Q: What does PBEsol on rescaled r2SCAN geometries give for a suspended 0.93 nm diameter [100]-oriented nanowire of W2N (space group #141) (24-atom W16N8 repeat unit, axial transport at 300 K) (remark: not checked against measurements)?
A: The conductance in the ballistic limit is 4.47 G₀, the specific ballistic conductance Gb/A is 0.517 ×10¹⁵ S/m², the ballistic conductance per unit area normalised by its bulk value is 0.564 and the CRTA conductivity divided by the bulk value at identical τ is 0.408.

Task: estimate the PBEsol on rescaled r2SCAN geometries result for a suspended 0.81 nm diameter [010]-oriented nanowire of Ni2Si (space group #62) (18-atom Ni12Si6 repeat unit, axial transport at 300 K) (remark: not checked against measurements; partly reconstructed from the ideal cut).
Answer: conductance in the ballistic limit 4.50 G₀, specific ballistic conductance Gb/A 0.673 ×10¹⁵ S/m², ballistic conductance per unit area normalised by its bulk value 1.02 and CRTA conductivity divided by the bulk value at identical τ 0.892

Task: estimate the PBEsol on rescaled r2SCAN geometries result for a suspended 0.6 nm diameter [010]-oriented nanowire of Cu3Al (space group #59) (a shorter than b, 12 atoms per repeat, as Al3Cu9, 300 K, current along the wire) (remark: not checked against measurements; partly reconstructed from the ideal cut).
Answer: conductance in the ballistic limit 4.56 G₀, specific ballistic conductance Gb/A 1.26 ×10¹⁵ S/m², ballistic conductance per unit area normalised by its bulk value 1.32 and CRTA conductivity divided by the bulk value at identical τ 0.968

Q: What does r²SCAN give for a suspended 1.02 nm diameter [0001]-oriented nanowire of Ta2N (space group #164) (30-atom Ta20N10 repeat unit, axial transport at 300 K) (remark: not checked against measurements; magnetic here, unlike the bulk, perhaps spuriously; functionals differ widely on its moments)?
A: The Sharvin conductance at a Fermi-level offset of -0.2 eV is 3.37 G₀, the Sharvin conductance at a Fermi-level offset of -0.1 eV is 3.39 G₀, the Sharvin conductance at a Fermi-level offset of +0.1 eV is 3.20 G₀ and the Sharvin conductance at a Fermi-level offset of +0.2 eV is 3.61 G₀.

Q: What does r²SCAN give for a suspended 0.44 nm diameter [0001]-oriented nanowire of Ti (space group #194) (4-atom repeat unit, axial transport at 300 K) (remark: not checked against measurements; a lower magnetic state may have been missed; magnetic here, unlike the bulk, perhaps spuriously; another spin state competes)?
A: The conductance in the ballistic limit is 1.73 G₀, the specific ballistic conductance Gb/A is 0.896 ×10¹⁵ S/m², the ballistic conductance per unit area normalised by its bulk value is 1.31, the CRTA conductivity divided by the bulk value at identical τ is 1.64 and the ratio of majority-spin to total ballistic conductance is 71 %.

Task: estimate the RPBE on rescaled r2SCAN geometries result for a suspended 1.52 nm diameter [111]-oriented nanowire of Ir (space group #225) (85-atom repeat unit, axial transport at 300 K) (remark: not checked against measurements).
Answer: Sharvin conductance at a Fermi-level offset of -0.2 eV 14.7 G₀, Sharvin conductance at a Fermi-level offset of -0.1 eV 13.1 G₀, Sharvin conductance at a Fermi-level offset of +0.1 eV 13.5 G₀ and Sharvin conductance at a Fermi-level offset of +0.2 eV 14.7 G₀

Q: What does RPBE on rescaled r2SCAN geometries give for a suspended 0.62 nm diameter [0001]-oriented nanowire of Pt2Al3 (space group #164) (10-atom Al6Pt4 repeat unit, axial transport at 300 K) (remark: not checked against measurements)?
A: The Sharvin conductance at a Fermi-level offset of -0.2 eV is 2.09 G₀, the Sharvin conductance at a Fermi-level offset of -0.1 eV is 1.20 G₀, the Sharvin conductance at a Fermi-level offset of +0.1 eV is 0.489 G₀ and the Sharvin conductance at a Fermi-level offset of +0.2 eV is 1.32 G₀.

Q: What does PBEsol on rescaled r2SCAN geometries give for a suspended 1.84 nm diameter [110]-oriented nanowire of TiN (space group #225) (84-atom Ti42N42 repeat unit, axial transport at 300 K) (remark: not checked against measurements; the k-mesh may miscount a channel)?
A: The conductance in the ballistic limit is 14.1 G₀, the specific ballistic conductance Gb/A is 0.416 ×10¹⁵ S/m², the ballistic conductance per unit area normalised by its bulk value is 0.328, the CRTA conductivity divided by the bulk value at identical τ is 0.118 and the ratio of majority-spin to total ballistic conductance is 53 %.

Task: estimate the PBEsol on rescaled r2SCAN geometries result for a suspended 1.33 nm diameter [010]-oriented nanowire of IrSi (space group #62) (32-atom Ir16Si16 repeat unit, axial transport at 300 K) (remark: not checked against measurements).
Answer: Sharvin conductance at a Fermi-level offset of -0.2 eV 11.1 G₀, Sharvin conductance at a Fermi-level offset of -0.1 eV 11.2 G₀, Sharvin conductance at a Fermi-level offset of +0.1 eV 12.2 G₀ and Sharvin conductance at a Fermi-level offset of +0.2 eV 11.9 G₀

Q: What does RPBE on rescaled r2SCAN geometries give for a suspended 1.49 nm diameter [110]-oriented nanowire of AuAl2 (space group #225) (41-atom Al27Au14 repeat unit, axial transport at 300 K) (remark: not checked against measurements; partly reconstructed from the ideal cut)?
A: The Sharvin conductance at a Fermi-level offset of -0.2 eV is 11.3 G₀, the Sharvin conductance at a Fermi-level offset of -0.1 eV is 10.3 G₀, the Sharvin conductance at a Fermi-level offset of +0.1 eV is 13.4 G₀ and the Sharvin conductance at a Fermi-level offset of +0.2 eV is 12.8 G₀.

Task: estimate the PBEsol on rescaled r2SCAN geometries result for a suspended 0.93 nm diameter [111]-oriented nanowire of Al3Sc (space group #221) (28-atom Al21Sc7 repeat unit, axial transport at 300 K) (remark: not checked against measurements; run without spin, though it may be magnetic).
Answer: Sharvin conductance at a Fermi-level offset of -0.1 eV 1.52 G₀

Q: What does r²SCAN give for a suspended 0.58 nm diameter [10-10]-oriented nanowire of NbSi2 (space group #180) (15-atom Nb5Si10 repeat unit, axial transport at 300 K) (remark: not checked against measurements; partly reconstructed from the ideal cut)?
A: The Sharvin conductance at a Fermi-level offset of -0.2 eV is 0.251 G₀, the Sharvin conductance at a Fermi-level offset of -0.1 eV is 0.938 G₀, the Sharvin conductance at a Fermi-level offset of +0.1 eV is 0.721 G₀ and the Sharvin conductance at a Fermi-level offset of +0.2 eV is 0.941 G₀.

Task: estimate the PBEsol + non-self-consistent spin-orbit coupling on rescaled r2SCAN geometries result for a suspended 0.65 nm diameter [111]-oriented nanowire of TaN (space group #225) (24-atom Ta12N12 repeat unit, axial transport at 300 K) (remark: not checked against measurements; partly reconstructed from the ideal cut; functionals differ widely on its moments).
Answer: Sharvin conductance at a Fermi-level offset of -0.2 eV 0.784 G₀, Sharvin conductance at a Fermi-level offset of -0.1 eV 0.548 G₀, Sharvin conductance at a Fermi-level offset of +0.1 eV 0.561 G₀ and Sharvin conductance at a Fermi-level offset of +0.2 eV 0.962 G₀

Q: What does PBEsol + non-self-consistent spin-orbit coupling on rescaled r2SCAN geometries give for a free-standing 0.96 nm diameter [110] nanowire of Al3Zr (space group I4/mmm) (D023 structure, 24 atoms per repeat, as Al18Zr6, 300 K, current along the wire) (remark: not checked against measurements; functionals differ widely on its moments)?
A: The conductance in the ballistic limit is 3.38 G₀, the specific ballistic conductance Gb/A is 0.360 ×10¹⁵ S/m², the ballistic conductance per unit area normalised by its bulk value is 0.830 and the CRTA conductivity divided by the bulk value at identical τ is 0.246.

Task: estimate the PBEsol + non-self-consistent spin-orbit coupling on rescaled r2SCAN geometries result for a suspended 1.3 nm diameter [001]-oriented nanowire of HfSi2 (space group #63) (30-atom Hf10Si20 repeat unit, axial transport at 300 K) (remark: not checked against measurements).
Answer: conductance in the ballistic limit 5.75 G₀, specific ballistic conductance Gb/A 0.338 ×10¹⁵ S/m², ballistic conductance per unit area normalised by its bulk value 0.812 and CRTA conductivity divided by the bulk value at identical τ 0.404

Task: estimate the RPBE on rescaled r2SCAN geometries result for a free-standing 0.87 nm diameter [111] nanowire of OsSi (space group Pm-3m) (24 atoms per repeat, as Os12Si12, 300 K, current along the wire) (remark: not checked against measurements).
Answer: Sharvin conductance at a Fermi-level offset of -0.2 eV 8.70 G₀, Sharvin conductance at a Fermi-level offset of -0.1 eV 8.53 G₀, Sharvin conductance at a Fermi-level offset of +0.1 eV 4.88 G₀ and Sharvin conductance at a Fermi-level offset of +0.2 eV 4.33 G₀